DFT results

| formula | system | method | remark | mean energy of the second-lowest majority-spin niobium d level in the conduction band above the valence band maximum [eV] | bottom of the second-lowest majority-spin niobium d level in the conduction band above the valence band edge [eV] | top of the second-lowest majority-spin Nb d level in the conduction band above the valence band edge [eV] | fractional occupancy of the second-lowest Nb d-derived level in the conduction band, majority spin [%] | share on Nb of the second-lowest majority-spin Nb d level in the conduction band [%] |
|---|---|---|---|---|---|---|---|---|
| Nb-doped ZnO (P63mc, 1.39% of Zn sites substituted, 5.9×10²⁰ cm⁻³) | q = 0 dopants in a periodic supercell, undoped-host r2SCAN lattice parameters, site symmetry Cs, scalar-relativistic | TASK on r²SCAN geometries | not checked against measurements; another form is close in energy, and other methods may prefer it | 3.16 | 3.15 | 3.17 | 29 | 76 |